Calculated properties

crystal; system; theory; remark; Bader charge of the reacting O atom at the transition state [e]; Bader charge of the reacting Si atom at the transition state [e]; Bader charge of the reacting Hf atom at the transition state [e]; Bader charge of the reacting N atom at the transition state [e]
a-SiO2 slab with 4.1 surface OH per nm²; "reaction O-[C3H9Si]* + HfCp(NMe2)3 → O-Hf(C5H5)(NMe2)2* + [C3H9Si]NMe2 (HfCp(NMe2)3 = (cyclopentadienyl)tris(dimethylamido)hafnium) at a full inhibitor layer of (dimethylamino)trimethylsilane (bound by SiMe3(NMe2) + H* → SiC3H9* + C2H7N; 2.8 per nm²), less one molecule per cell,, 1.45 nm² supercell"; r²SCAN+rVV10; "one patch of a glass that a learned potential made; the slab has a lower form"; -1.62; 2.94; 2.37; -1.32